Task: estimate the DFT-PBEsol result for Hf<sub>Ti</sub> in TiTa<sub>2</sub>Sb in P4<sub>2</sub>/mmc, #131 (on 1 of 8 sublattice sites).
Answer: substitution energy E<sub>sub</sub> 0.16 eV

Q: What does r2SCAN+D3(BJ) give for Sb<sub>Te</sub> (site 2 of 2) in Pt<sub>2</sub>SSe<sub>2</sub>Te in Pm, #6 (on 1 of 4 sublattice sites)?
A: The substitution energy E<sub>sub</sub> is 0.03 eV.